Formula  Case  Functional  Remark  Total energy difference with respect to the Pca2_1 ferroelectric film [meV per formula unit]
HfO₂ in the antipolar Pbca structure with a cation-site Ce doping level of 6.25%  ε_xx = ε_yy = -3% referred to the polar phase's (111) plane, this phase's own lowest-energy orientation, one SQS realization, Hf₃₀Ce₂O₆₄  HSE06 on r2SCAN+rVV10 geometries  not checked against measurements  -11.8